First-principles data

Crystal, Space group, Method, Formation enthalpy [eV per atom]
Li3Lu3SnGe2, "P-62m, no. 189", DFT (r2SCAN), -0.74
Li4SeO5, I4, DFT (r2SCAN), -1.70
TiNiBe, Pnma, DFT (r2SCAN), -0.34
Na2FeCl4, "Pbam, no. 55", r2SCAN+U, -1.71
PtAlO2, "R-3m, no. 166", DFT-PBE, -1.94
V2H, "I-42d, no. 122", DFT (r2SCAN), -0.17
Cu4V2O9, "P-1, no. 2", DFT (r2SCAN), -1.49
double perovskite NaBa2ReO6, -, DFT (r2SCAN), -2.56